First-principles data

Within HSE06, an indium atom occupying a magnesium lattice site in MgLa2Ir3Ge4 (P-4m2) (site fraction 1/4) is found to have a substitution energy E_sub of 0.36 eV.

A selenium atom occupying a bromine lattice site in PtBr2I2 (C2/m) (site fraction 1/10) was studied in r²SCAN+rVV10, where its substitution energy E_sub equals 1.61 eV.

Within PBEsol, a zinc atom occupying a rhodium lattice site in Rh2Pt9Au (P4/mmm) (site fraction 1/4) is found to have a substitution energy E_sub of -1.38 eV.

A manganese atom occupying a molybdenum lattice site in Mo3S4 (R-3) (site fraction 1/12) was studied in HSE06 (remark: doubtful: it includes the strain energy of another functional's geometry), where its substitution energy E_sub equals 2.03 eV.